Simulation summary

CdH<sub>6</sub>LaRu in #216 was studied in DFT-r2SCAN, where its ρ<sub>calc</sub> equals 6.30 g/cm^3, its energy of cohesion equals 3.14 eV per atom and its density of states at the Fermi level equals 0.42 per eV per atom. Within DFT-r2SCAN, AlCdLu in #164 is found to have a bulk elastic modulus of 71 GPa. B<sub>2</sub>LuRu<sub>2</sub> in #70 was studied in DFT-r2SCAN, where its total magnetic moment per atom equals 0.00 Bohr magnetons per atom. SnYb in #123 was studied in DFT-r2SCAN, where its bulk elastic modulus equals 51 GPa.